tetragonal Ru₂LaLiO₆ in No. 123
functional: DFT-HSE06
remark: doubtful
magnetization M: 0.40 μ_B/atom

tetragonal BiMn₂Ba₅O₁₀ in No. 139
functional: PBE+U
magnetization M: 0.39 μ_B/atom

trigonal VMoSSe₃ in No. 156, -2% equibiaxial strain in (0001)
functional: PBE+D3(BJ)
magnetization M: 0.13 μ_B/atom

monoclinic VNb₃Ti₂N₆ in No. 8
functional: DFT-PBE
magnetization M: 0.03 μ_B/atom

V₂LiO₄ spinel, starting from the Imma phase
functional: DFT-PBEsol
magnetization M: 0.39 μ_B/atom

monoclinic Co₄CdMgO₆ in No. 8
functional: DFT-PBEsol
remark: not the ground state
magnetization M: 1.00 μ_B/atom

tetragonal TbP in No. 139
functional: DFT-PBE
magnetization M: 0.00 μ_B/atom

infinite-layer FeCaO₂ in No. 123
functional: DFT-r2SCAN
magnetization M: 0.89 μ_B/atom

Fe2Co2Ni in I4mm
functional: rSCAN
magnetization M: 1.82 μ_B/atom

Ag2Zr2CrF14 in C2
functional: DFT-r2SCAN
magnetization M: 0.16 μ_B/atom

monoclinic NiNaTe₂ in No. 15
functional: DFT-PBEsol
magnetization M: 0.07 μ_B/atom

rhombohedral MnPSe₃ in No. 148, at a pressure of 8 GPa
functional: DFT (LDA)
magnetization M: 0.00 μ_B/atom